Calculated properties

* tetragonal HfSnO4 (I-4m2), +0.8% biaxial strain in the (110) plane: LDA calculated band gap 3.06 eV
* SnW2Se6 (C2/m): HISS+SOC (remark: doubtful: the gap is so narrow that the bands may be crossed or inverted) calculated Eg (direct) 0.103 eV
* monoclinic Sr3Al2As4 (C2/c), -0.75% biaxial strain in the (100) plane: r2SCAN static εr 15.2
* trigonal ordered Ba0.5Sr0.5ZnIn (P-3m1): r2SCAN lowest Γ-point phonon frequency excluding acoustic modes (imaginary reported as negative) 59.02 cm^-1
* CaPd2AgZn2 (P-3m1): BEEF-vdW heat of formation -0.45 eV atom⁻¹
* monoclinic Ni2CuAl5 (Pm): BEEF-vdW atomic volume 13.7 Å³ per atom
* Ba4SSe3 (P4/mmm): LDA heat of formation -2.13 eV atom⁻¹
* trigonal RbPtO6I (P312), -0.8% biaxial strain in the (11-20) plane: PBEsol E_strain 0.608 meV per atom, average in-plane stress (σxx + σyy)/2 (tensile > 0) -0.740 GPa